Calculated properties

Crystal; Case; Theory; Remark; Result
Si vacancy with added 3 H near the interface of SiO₂ on Si₀.₇₅Ge₀.₂₅(001) strained to Si; d_int = 3.5 Å (in Si₀.₇₅Ge₀.₂₅, from interface #1); DFT-r2SCAN; "one site in one model; a nearby site is lower; a lower state of another sort isn't counted; not checked against measurements"; "binding energy of 3 H relative to free atoms (positive = bound), in charge state +1 before and after 9.24 eV; binding energy relative to 3 free H atoms (positive if bound), Fermi level at the CBM of Si₀.₇₅Ge₀.₂₅ 8.99 eV"
Ga vacancy with added 3 H near the interface of Al2O3 on As-terminated In0.5Ga0.5As(001); distance from interface 1 5.4 Å, within In₀.₅Ga₀.₅As, upper (001) face ending in As and adjoining Al₂O₃; HISS; "one site in one model; the defect moves or rebonds away from this site; not checked against measurements"; "binding energy of 3 H relative to free atoms (positive = bound), in charge state +2 before and after 7.74 eV; binding energy of 3 H relative to free atoms (positive = bound), in charge state +1 before and after 7.28 eV; binding energy of 3 H relative to free atoms (positive = bound), in charge state 0 before and after 8.79 eV; E_b relative to 3 isolated H atoms (E_b > 0 if bound), E_F at the valence band maximum of In₀.₅Ga₀.₅As 7.63 eV; energy gained on binding 3 isolated hydrogen atoms, Fermi level at mid-gap of In₀.₅Ga₀.₅As 8.17 eV"
Si vacancy with added 3 H near the interface of pseudomorphic Si0.75Ge0.25 on Si(001); d_int = 3.4 Å (in Si₀.₇₅Ge₀.₂₅, from interface #1); DFT-r2SCAN; "one site in one model; not checked against measurements"; "binding energy of 3 H relative to free atoms (positive = bound), in charge state +1 before and after 8.97 eV; energy gained on binding 3 isolated hydrogen atoms, Fermi level at mid-gap of Si₀.₇₅Ge₀.₂₅ 8.65 eV; binding energy relative to 3 free H atoms (positive if bound), Fermi level at the CBM of Si₀.₇₅Ge₀.₂₅ 8.18 eV"